| formula | symmetry | case | method | remark | result |
|---|---|---|---|---|---|
| O4 Si1 Zr1 | No. 141 | N_O-P_Si, charge -2, Cs symmetry, atom: the defect's N, with 1 P, 2 Zr and 2 O as neighbours | r2SCAN meta-GGA | - | maximum eigenvalue of the atom's 3×3 on-site Hessian block (all other atoms frozen) 50.8 eV/Å²; self-force constant along the middle principal axis with the rest of the lattice frozen 20.8 eV/Å²; on-site IFC (softest axis, other atoms fixed) 5.42 eV/Å² |
| bond-breaking step Si₂H₆* → SiH₃SiH₂* + H* on silicon-precovered molybdenum (321), 5.4 Si nm⁻² | - | lateral cell area: 1.11 nm² | optB88-vdW//rev-vdW-DF2 | the same calculation in rev-vdW-DF2 missed its lab check on clean surfaces' barriers | transition-state energy referenced to the vapor-phase reactant -2.52 eV |
| a Si dangling bond (backed by three Si) near the interface of HfSiO4 on Si(001) | - | 0.6 Å into the Si from interface 1, the upper (001) face of Si against HfSiO4, total charge 0, reaction: Si-H + HCl → Si-Cl + H2 | HISS + transition-state theory with a kT/h prefactor | one path at one site in one model; not checked against measurements | log10 of the ZPE-corrected forward rate constant in s⁻¹ at 125 °C 7.0; log10 of the ZPE-corrected forward rate constant in s⁻¹ at 400 °C 9.6; log10 kr (s⁻¹, ZPE-corrected, T = 125 °C) -3.1; log10 kr (s⁻¹, ZPE-corrected, T = 400 °C) 3.6 |
| rock-salt MgO | - | Ga_Mg-V_Mg, charge +1, spin 1, about C2v symmetry, nucleus: Mg with 6 O at 2.01 to 2.23 Å, 2.23 Å from the atom with the most spin, mean of 2 alike | DD-PBE0 on HSE06 geometries | the isotropic part lacks core polarization | ²⁵Mg isotropic hyperfine coupling constant 2.52 MHz; axial component b of the ²⁵Mg hyperfine tensor (A∥ = A_iso + 2b) -0.48 MHz |
| Zn(Me-amd) dissociation on Co(0001) (Zn(Me-amd)* → Zn* + Me-amd*) | - | Me-amd: N,N'-dimethylacetamidinate | RPBE//rev-vdW-DF2 | the saddle has no imaginary mode on a rigid slab | intrinsic activation energy of the surface step, from the adsorbed reactant 0.70 eV |
| Ir1 Si1 | No. 62 | Ru_Ir | RPBE on r2SCAN geometries | not checked against measurements | solution energy of Ru relative to bulk Ru and bulk Ir 0.35 eV |
| single Ni adatom on a bare TiO₂ anatase (101) slab | - | - | DFT (PBEsol) | the same calculation in r2SCAN+rVV10 missed its lab check on metal adatoms; the adatom is metastable, as it's lower once it enters or rearranges the surface; it lies within the top layers, so is no ordinary adatom | adatom adsorption energy, E_ads = E(slab+atom) − E(slab) − E(atom) -3.680 eV |
| borophosphosilicate glass with three B and two P to 14 Si (modelled as Si28B6P4O75) | - | reaction B-O + CH3OH → B-OCH3 + H-O of one molecule with one B-O bond, at one 1.38 Å bond picked for a low transition state, with the attacked B bonded to 3 O, and the leaving O to 1 B and 1 Si at an angle of 127° to the bond | r2SCAN on r2SCAN+rVV10 geometries | the same calculation in r2SCAN+rVV10 missed its lab check on reaction energies; the glass is a bond-switching model | reaction energy relative to the gas-phase molecule and the pristine glass (negative = exothermic) -0.32 eV |
| 2H-AlN | - | Sb_N, net magnetization 1 μB (q = +1), 0 μB (q = 0) | r2SCAN + one-dimensional multiphonon theory with HSE06 coupling | the carrier changes its orbital on the way; from an extrapolated curve; such values missed their lab check badly, and real capture can be far faster | hole capture cross-section σp at 300 K via direct multiphonon emission, defect charge q = 0 before capture 9e-17 cm² |
| extra Co atom in amorphous phosphosilicate with eight Si per P | - | EF − E_VBM = Eg/2 | PBEsol on r2SCAN geometries | not checked against measurements; the glass is a bond-switching model | q of the most stable charge state 1 e |
| solid Yb(C2H12B2N)2(thf)2 (C2H12B2N has SMILES [BH3-][N+]([BH3-])(C)C) | - | molecular crystal in the P21/c structure, primitive cell of 4 formula units | rev-vdW-DF2 | the crystal's bond lengths may be wrong, to judge by measurements | average length of the Yb–O bonds 2.300 Å; average length of the Yb–B bonds 2.771 Å; closest intermolecular B···H contact 2.81 Å; smallest intermolecular H–H separation 2.12 Å; closest intermolecular C···H contact 2.92 Å |
| alpha-quartz SiO2 | P3221 | C on Si's site next to N on O's site, in its lowest form at each charge | r2SCAN meta-GGA | not checked against measurements | Ω_rel for q = -1 with EF at the valence-band maximum -21.3 Å³; relaxation volume for q = -1, EF at the CBM -36.2 Å³; change in formation energy per unit tensile biaxial strain in the (001) plane for charge state -1 with the Fermi level at the valence band maximum 77 meV/%; rate of change of the formation energy with uniaxial-stress tensile strain along [100], q = -1, Fermi energy at the valence band edge, lowest value over orientations 5 meV/%; strain coefficient of the formation energy (tension positive) for uniaxial loading along [100] with free lateral relaxation, most positive over orientations, charge -1, Fermi level at EV 48 meV/% |
| a shorted capacitor of polar (Pca21) Hf0.5Zr0.5O2 (001) between Ta-ended TaN(111) electrodes | - | 8 cation planes thick, ordered alloy, rock-salt TaN strained to fit the film, abrupt single-domain model, polarization counted from cubic fluorite, with 1/2 N added for each outermost cation at its top interface, polarized away from the top interface | RPBE on r2SCAN+rVV10 geometries | not checked against measurements; an electrode reconstructed | internal electric field along the film normal (positive along the polarization) 4.2 MV/cm |
| (0001) surface of β-Si₃N₄ with 6.0 F/nm² and 6.0 NH/nm² | - | surface F atom (bonded to Si, and to Al of the adsorbate; level with the adsorbate-free surface's top heavy atom) beside intact adsorbed AlMe3, adsorbate coverage of 0.67 per nm² | r2SCAN+rVV10 | at best metastable, as a reacted form is lower | F–Si bond length 1.63 Å; d(F–Al_ads) 2.06 Å |
| monoclinic Ga₂O₃ | - | Be_Ga-Mg_Ga, charge -1, spin 1/2, on the Ga site with 4 O at a mean 1.84 Å and the Ga site with 6 O at a mean 2.00 Å, about C1 symmetry, nucleus: Ga with 4 O at 1.83 to 1.86 Å, 3.53 Å from the atom with the most spin | HSE06 hybrid DFT | the isotropic part lacks core polarization | isotropic hyperfine parameter a(⁶⁹Ga) -11.7 MHz; ⁶⁹Ga anisotropic hyperfine parameter b (A∥ = a + 2b) 0.40 MHz |
| reaction Al(N(CH3)2)Cl2* → AlCl2* + N(CH3)2* on Al/Cu-terminated θ-CuAl2(101) | - | - | rev-vdW-DF2 | this method puts whole depositions too far uphill | surface reaction energy ΔE, each adsorbate in its own cell 0.45 eV |
| reaction Cu(hfac)(cod)* + O* → Cu(cyclo[CH2CH2CHCHCH2CHCHCH])(hfac)* + OH* on Cu(111) | - | cod: 1,5-cyclooctadiene, hfac: hexafluoroacetylacetonate | harmonic transition-state theory on rev-vdW-DF2 | this method missed its lab check on barriers; a lower minimum lies just before the saddle | log10(kf/s⁻¹) at 200 °C, per site at unit coverages 8.3; log10(kf/s⁻¹) at 300 °C, per site at unit coverages 9.1; log10(kf/s⁻¹) at 400 °C, per site at unit coverages 9.7 |
| indium zinc oxide (amorphous, 1 In per 2 Zn) | - | O atom (of a hydroxyl; neighbours In at 2.22 Å (which has 6 O), In at 2.26 Å (6 O), Zn at 2.29 Å (5 O); H at 0.973 Å; 0.97 Å from the defect) at interstitial H (charge +1; as a hydroxyl; nearest metals Zn at 2.3 Å, Zn at 2.5 Å, In at 2.7 Å, In at 2.7 Å and In at 2.7 Å) | HSE06 ΔSCF on r2SCAN geometries | a learned potential made the glass; without the cell's charged background, about 0.2 eV higher per unit of positive charge | O 1s BE shift vs. mean O BE of the defect-free film 1.42 eV |
| indium zinc oxide (amorphous, 2 In per 1 Zn) | - | O atom (neighbours In at 2.03 Å (which has 4 O), In at 2.05 Å (4 O), In at 2.17 Å (6 O); 2.59 Å from the defect) at an O vacancy (charge +2; the missing O was bonded to 4 In; nearest metals In at 2.4 Å, In at 2.5 Å, In at 2.5 Å, In at 2.7 Å and Zn at 3.5 Å) | r2SCAN meta-GGA | such values missed their lab check; a learned potential made the glass | ¹⁷O C_Q 3.74 MHz; quadrupole asymmetry parameter η 0.13 |
| GaAlAs₂ (space group P-4m2) with 12.5% of the Ga atoms replaced by Zn (1.4×10²¹ cm⁻³) | - | ordered alloy, neutral dopants in a periodic supercell, undoped r2SCAN lattice parameters, without SOC | TASK on r2SCAN geometries | not checked against measurements | rms hole–impurity matrix element times supercell volume at momentum transfer 0.78 Å⁻¹, 0.23 eV from the band edge 69 eV Å³ |
| Ga dangling bond back-bonded to three N atoms near the interface of SiO₂ on the polar faces of GaN | - | 0.7 Å into the GaN from interface 1, the Ga face, (0001), of GaN against SiO2, total charge 0, reaction: among the atoms of Ga-H + HF, a step that breaks Ga-H and F-H and forms Ga-F, Ga-H and H-H | HISS | one path at one site in one model; an end point may not be fully relaxed; the path dips below its start; the path dips below its end; not checked against measurements | reaction energy, ΔE 0.14 eV |
| silicon (100)-(2×1) surface with one OH group and one hydrogen atom per dimer and the groups lined up on one side of the row | - | those unreacted O-H bonds that were held in place (1 per cell) around the step O-H* + O-MoO2Cl* → (O)2MoO2* + HCl (earlier: MoO2Cl2 binds at O-H and loses Cl as HCl), A_cell = 1.2 nm² | finite-field PBEsol | not checked against measurements; another conformer than in r2SCAN+rVV10; the product may have lower forms; each bond is taken as a local mode | total integrated IR intensity of their stretching bands after the step (out-of-plane polarization) 9 km/mol |
| 4H-SiC | No. 186 | Niᵢ, 4H polytype, charge +1, 1 unpaired electron(s) | r2SCAN + T-matrix | not checked against measurements; the defect's scattering is probably a little low; a charged defect's resonance can depend on the cell's size; leaves out scattering by the defect's spin or reorientation; rough, as its electronic state depends on the k-points | first (lowest) phonon-scattering resonance frequency, from phase shifts, whether sharp or broad 2.8 THz |
| F-adsorbed Au(100) (θ = 17.8 F/nm², initially adsorbate-free surface) | - | removal of one surface atom as AuF(g), A = 1.34 nm² per surface cell | r2SCAN+rVV10 | not checked against measurements; a rebuilt layer, which a real surface needn't reach; an upper bound | lowest removal energy found among the sites, with any ligands supplied by the surface 3.08 eV |
| Al2 Au1 | No. 225 | vacancy-mediated Rh diffusion, on the Al sublattice, in a pair with one Al vacancy | PBEsol on r2SCAN geometries | not checked against measurements; activation energies built on it missed their lab check | barrier to long-range 3D migration 2.05 eV; maximum saddle-point energy of the dopant-moving jumps, with the lowest dopant–vacancy pair as zero 2.05 eV |
| the aqueous equilibrium [VO2(OH)2]⁻ + C6H8O7 ⇌ [VO(C6H5O7)(OH)(H2O)]⁻ + H2O | - | ligand, in any protonation state: citrate | PBE0-D3(BJ)/SMD//B3LYP-D4 with 12 explicit outer waters | not checked against measurements, and ωB97M-V/SMD's mean absolute error on binding constants is 2.5 log units | log_10 K (25 °C) 0.4 |
| amorphous InGaZnO4 (cooled at 3 K/ps) | - | O atom (neighbours Ga at 1.84 Å (which has 4 O), In at 2.16 Å (4 O), In at 2.19 Å (6 O), In at 2.44 Å (6 O); 2.66 Å from the defect) at an O vacancy (charge +2; the missing O was bonded to 2 In, 1 Ga and 1 Zn; nearest metals Zn at 2.3 Å, Ga at 2.3 Å, In at 2.4 Å, In at 2.4 Å and Zn at 3.7 Å) | r2SCAN meta-GGA | not checked against measurements; a learned potential made the glass; without the cell's charged background, about 0.2 eV higher per unit of positive charge; with the core hole its sign may differ | O 1s XPS binding energy shift (initial-state approximation) referenced to the mean of all O sites in the defect-free film 0.40 eV; O 1s binding energy shift without final-state effects, relative to the same atom in the absence of the defect 0.61 eV |
| hydrogenated amorphous silicon carbide (SiC:H) with 42% H (modelled as Si40C44H60) | - | reaction Si-C + CH3OH → Si-OCH3 + H-C of one molecule with one Si-C bond, at one 1.91 Å bond picked for a low transition state, with the attacked Si bonded to 1 H and 3 C, and the leaving C to 1 H and 3 Si at angles of 101°, 103° and 131° to the bond | rev-vdW-DF2 on r2SCAN+rVV10 geometries | the same calculation in r2SCAN+rVV10 missed its lab check on reaction energies; the glass is a bond-switching model | reaction energy relative to the gas-phase molecule and the pristine glass (negative = exothermic) -1.09 eV |
| polar orthorhombic Pca21 phase of HfO₂ in which lanthanum replaces 12.5% of the cations, filling consecutive cation planes normal to c one at a time, and 3.12% of the oxygen atoms are removed for charge balance | - | relaxed lattice, Hf₂₈La₄O₆₂ simulation cell | DFT (PBEsol) | not checked against measurements; the polar phase is strongly distorted | polycrystalline bulk modulus in the Hill approximation 204 GPa; arithmetic mean of the Voigt and Reuss shear moduli 87 GPa |
| single Pd-for-Ni substitution 0.7 Å under the terminating Si plane of NiSi₂(111) | - | - | RPBE on rescaled rev-vdW-DF2 geometries | the same calculation in rev-vdW-DF2 missed its lab check on pure metals | reaction energy for substituting Pd for Ni, consuming solid Pd and forming ferromagnetic solid Ni 0.40 eV; segregation energy relative to the equivalent site 3.8 Å below the surface (negative if this site is favored) -0.21 eV |
| dissociation of gaseous Fe(CO)₄(N₂) into Fe(CO)₃(N₂) and CO | - | - | r2SCAN-D4//ωB97X-D3(BJ) | not checked against measurements; the double hybrid and the other functionals disagree | bond dissociation energy at 0 K 1.52 eV |
| reaction Ni(Me-amd)2* → Ni(CH3NC(CH3)NCH2)(Me-amd)* + H* on Al/Ni-terminated NiAl(110) precovered with 11.0 H per nm² | - | 1.64 nm² cell, Me-amd: N,N'-dimethylacetamidinate | harmonic transition-state theory on rev-vdW-DF2 | this method missed its lab check on clean surfaces' barriers; may be too fast, as any rise to the separated fragments isn't counted | log₁₀ of the forward rate constant kf (s⁻¹) at 200 °C -6.1; log₁₀ of the forward rate constant kf (s⁻¹) at 300 °C -2.9; log₁₀ of the forward rate constant kf (s⁻¹) at 400 °C -0.6; log10(reaction probability per collision from the gas) at 300 °C, site blocking by the layer ignored 0.0 |